O-site F dopant in a-InGaZnO$_4$ (270 K/ps quench), at an O site originally bonded to Zn at 1.93 Å, In at 2.06 Å, In at 2.13 Å by DD-PBE0 (remark: a learned potential made the glass; not checked against measurements; one site in one model) -> reaction energy for filling the oxygen vacancy with ½F$_2$ (charge state 0 → +1, Fermi level at the CBM, negative if favorable) -4.44 eV, reaction energy for filling the oxygen vacancy with ½F$_2$ (charge state +2 → +1, Fermi level at the CBM, negative if favorable) -5.04 eV
Cl on O's site in amorphous In-Ga-Zn oxide (In:Ga:Zn = 1:3:6), at an O site originally bonded to Ga at 1.83 Å, Zn at 1.94 Å, Zn at 1.94 Å, Zn at 2.40 Å by DD-PBE0 (remark: a learned potential made the glass; not checked against measurements; one site in one model) -> reaction energy for filling the oxygen vacancy with ½Cl$_2$ (charge state 0 → +1, Fermi level at the CBM, negative if favorable) -0.73 eV, reaction energy for filling the oxygen vacancy with ½Cl$_2$ (charge state +2 → +1, Fermi level at the CBM, negative if favorable) -2.14 eV